GGA-PBEsol gives a single Mo adatom on the W(110) surface alloy with 25 at.% Sb in the outermost layer (remark: the same calculation in r2SCAN+rVV10 missed its lab check on metal adatoms; the adatom is metastable, as it's lower once it enters or rearranges the surface; the added element's arrangement is assumed) an adsorption energy relative to the free atom (negative = bound) of -5.150 eV.
RPBE predicts that a single Co adatom on 1 ML pseudomorphic Mo/Ru(0001) (remark: the same calculation in r2SCAN+rVV10 missed its lab check on metal adatoms; functionals disagree on its spin; the added element's arrangement is assumed) has an adsorption energy relative to the free atom (negative = bound) of -4.006 eV.
RPBE predicts that a single Rh adatom on Ta(100) (remark: the same calculation in r2SCAN+rVV10 missed its lab check on metal adatoms) has an adsorption energy relative to the free atom (negative = bound) of -6.657 eV.
RPBE predicts that an isolated Ru adatom on Cu(100) under 1.5% biaxial compressive strain (remark: the same calculation in r2SCAN+rVV10 missed its lab check on metal adatoms) has an adsorption energy relative to the free atom (negative = bound) of -3.159 eV.
GGA-PBEsol gives a single Cu adatom on the Mo(110) surface alloy with 25 at.% Sb in the outermost layer (remark: the same calculation in r2SCAN+rVV10 missed its lab check on metal adatoms; the added element's arrangement is assumed) an adsorption energy relative to the free atom (negative = bound) of -3.284 eV.
rev-vdW-DF2 predicts that a single Co adatom on 4H-SiC(0001), with one H on each top Si atom (remark: the same calculation in r2SCAN+rVV10 missed its lab check on metal adatoms) has an adsorption energy relative to the free atom (negative = bound) of -2.660 eV.
RPBE predicts that a single Co adatom on fcc Co(100) (remark: the same calculation in r2SCAN+rVV10 missed its lab check on metal adatoms) has an adsorption energy relative to the free atom (negative = bound) of -3.704 eV.
rev-vdW-DF2 gives a lone hydrogen adatom on otherwise adsorbate-free β-Mo2N(001) (remark: not checked against measurements) an adsorption energy relative to the free atom (negative = bound) of -2.899 eV.
GGA-PBEsol predicts that a single Ru adatom on graphene under 3% of biaxial tension (remark: the same calculation in r2SCAN+rVV10 missed its lab check on metal adatoms) has an adsorption energy relative to the free atom (negative = bound) of -2.732 eV.
RPBE predicts that a single F atom adsorbed on Ir(111) (remark: not checked against measurements) has an adsorption energy relative to the free atom (negative = bound) of -3.165 eV.
HSE06+D3(BJ)//r²SCAN+rVV10 gives one Co adatom on H/Si(100)-(2×1) with H–Si–Si–H dimers (remark: the same calculation in r2SCAN+rVV10 missed its lab check on metal adatoms; it lies within the top layers, so is no ordinary adatom) an adsorption energy relative to the free atom (negative = bound) of -2.085 eV.